Computed values

formula	case	theory	remark	mean length of the stretching bonds [Å]	Cartesian force constant between the bond's two atoms (along the bond) [eV/Å²]
(101)-oriented alpha-cristobalite SiO$_2$ with 4.9 Q3 Si-OH surface sites per nm²	band of the symmetric C-H stretch of CH2 bonded to C and Ru (2 modes per cell) at the reacting site after the step O-H* + Ru(EtCp)(dmpd) → O-Ru(dmpd)* + EtCpH (dmpd = 2,4-dimethylpentadienyl), lateral cell size 1.6 nm²	r²SCAN+rVV10	the product may have lower forms	1.090	30.9